{"compound": "H-terminated Si(001)-(2×1) with rebonded SB steps", "system": "reaction BH3(g) + H* → BH2* + H2(g) (exchange with a surface group; the two bonds swap partners) at a surface Si atom that is rebonded to a step, 4.73 nm² cell", "method": "ωB97M-V//r²SCAN+rVV10", "remark": "not checked against measurements; a higher saddle may lie on the way; other bonds change too; the saddle covers only a later part of the step", "barrier for the back reaction of the adsorbed products [eV]": 0.61}